First-principles data

According to r²SCAN, Y2MgAg4Al3 (P-4m2) has a number of 4d electrons per yttrium atom in filled states of 2.1, a barycentre of the filled part of the Y 4d band referenced to the Fermi energy of -1.82 eV, a number of 4d electrons per silver atom in filled states of 9.7, a barycentre of the filled part of the Ag 4d band referenced to the Fermi energy of -5.55 eV, a number of 3p electrons per aluminum atom in filled states of 2.7 and a barycentre of the filled part of the Al 3p band referenced to the Fermi energy of -2.47 eV.
According to r2SCAN+rVV10, LaSiBi (#63) has a number of 5d electrons per lanthanum atom in filled states of 2.2, a number of 4f electrons per lanthanum atom in filled states of 0.2, a barycentre of the filled part of the La 4f band referenced to the Fermi energy of -1.46 eV, a number of 3p electrons per silicon atom in filled states of 2.7, a number of 6s electrons per bismuth atom in filled states of 1.7 and a barycentre of the filled part of the Bi 6s band referenced to the Fermi energy of -10.63 eV.
According to r²SCAN, Ca6Au5Sn (#71) has a number of 5d electrons per gold atom in filled states of 9.8, a barycentre of the filled part of the Au 5d band referenced to the Fermi energy of -4.59 eV, a number of 5s electrons per tin atom in filled states of 1.7, a barycentre of the filled part of the Sn 5s band referenced to the Fermi energy of -7.08 eV, a number of 5p electrons per tin atom in filled states of 4.1 and a barycentre of the filled part of the Sn 5p band referenced to the Fermi energy of -1.60 eV.
According to r²SCAN, Mn3Ni7Ge2 (#139) has a number of 3d electrons per manganese atom in filled states of 5.7, a barycentre of the filled part of the Mn 3d band referenced to the Fermi energy of -3.05 eV, a number of 3d electrons per nickel atom in filled states of 8.9, a barycentre of the filled part of the Ni 3d band referenced to the Fermi energy of -2.39 eV, a number of 4s electrons per germanium atom in filled states of 1.5 and a barycentre of the filled part of the Ge 4s band referenced to the Fermi energy of -10.10 eV.
At the r2SCAN+rVV10 level, Yb(OH)2Cl (#11) shows a number of 5d electrons per ytterbium atom in filled states of 1.2, a DOS-weighted average of E − E_VBM over occupied Yb 5d states of -3.10 eV, a number of 4f electrons per ytterbium atom in filled states of 13, a DOS-weighted average of E − E_VBM over occupied Yb 4f states of -1.50 eV, a number of 2p electrons per oxygen atom in filled states of 5.0 and a DOS-weighted average of E − E_VBM over occupied O 2p states of -3.05 eV.
At the r²SCAN level, CaPt2AuO6 (#65) shows a number of 5d electrons per platinum atom in filled states of 7.8, a barycentre of the filled part of the Pt 5d band referenced to the Fermi energy of -4.48 eV, a number of 5d electrons per gold atom in filled states of 8.9, a barycentre of the filled part of the Au 5d band referenced to the Fermi energy of -5.55 eV, a number of 2p electrons per oxygen atom in filled states of 5.0 and a barycentre of the filled part of the O 2p band referenced to the Fermi energy of -5.15 eV.
According to r²SCAN, LiPd2Al4 (#166) has a number of 4d electrons per palladium atom in filled states of 9.3, a barycentre of the filled part of the Pd 4d band referenced to the Fermi energy of -4.32 eV, a number of 3p electrons per aluminum atom in filled states of 2.2 and a barycentre of the filled part of the Al 3p band referenced to the Fermi energy of -3.44 eV.
At the r2SCAN+rVV10 level, C13H21BrMgO (#2) shows a number of 4p electrons per bromine atom in filled states of 5.7 and a DOS-weighted average of E − E_VBM over occupied Br 4p states of -2.43 eV.
According to r²SCAN, Pr2Fe2O3S2 (#139) has a number of 5d electrons per praseodymium atom in filled states of 1.3, a DOS-weighted average of E − E_VBM over occupied Pr 5d states of -3.90 eV, a number of 3d electrons per iron atom in filled states of 6.3, a DOS-weighted average of E − E_VBM over occupied Fe 3d states of -3.09 eV, a number of 2p electrons per oxygen atom in filled states of 4.9 and a DOS-weighted average of E − E_VBM over occupied O 2p states of -3.95 eV.
According to r2SCAN+U+rVV10, CsRb2Mn3Cl9 (R-3m) has a number of 5p electrons per cesium atom in filled states of 6.0, a DOS-weighted average of E − E_VBM over occupied Cs 5p states of -6.69 eV, a number of 4p electrons per rubidium atom in filled states of 6.0, a DOS-weighted average of E − E_VBM over occupied Rb 4p states of -9.54 eV, a number of 3d electrons per manganese atom in filled states of 5.2 and a DOS-weighted average of E − E_VBM over occupied Mn 3d states of -2.78 eV.
At the r²SCAN level, Mg2Rh4GaGe (#123) shows a number of 4s electrons per germanium atom in filled states of 1.4, a barycentre of the filled part of the Ge 4s band referenced to the Fermi energy of -9.88 eV, a number of 4p electrons per germanium atom in filled states of 2.9 and a barycentre of the filled part of the Ge 4p band referenced to the Fermi energy of -4.54 eV.
According to r2SCAN+U, Rb4AgPu3O12 (#87) has a number of 5f electrons per plutonium atom in filled states of 4.8, a DOS-weighted average of E − E_VBM over occupied Pu 5f states of -2.07 eV, a number of 2p electrons per oxygen atom in filled states of 4.6 and a DOS-weighted average of E − E_VBM over occupied O 2p states of -2.48 eV.